Calculations on the surface reaction CH3OH(ads) → CH2OH(ads) + H(ads) on Cp-covered Ru(0001) (1.9 Cp nm⁻²) (1.59 nm² of surface per periodic cell) with harmonic transition-state theory on rev-vdW-DF2 (remark: this method missed its lab check on clean surfaces' barriers; any barrier to entering the layer is left out) yield a log10 of the reactive sticking coefficient at 300 °C, neglecting site blocking by the layer of -4.1. With harmonic transition-state theory on r2SCAN+rVV10//rev-vdW-DF2, we obtain for the reaction MoH2(EtCp)2* → MoH2(cyclo[C(CH2CH2)CHCHCHCH])(EtCp)* + H* on Mo(110) precovered with 9.1 CO per nm² (1.75 nm² cell) (remark: the same calculation in rev-vdW-DF2 missed its lab check on clean surfaces' barriers; the barrier may be far too high, as the path may not begin at the reactant's lowest pose; may be too fast, as any rise to the separated fragments isn't counted) a log10 of the reactive sticking coefficient at 300 °C, neglecting site blocking by the layer of 0.0.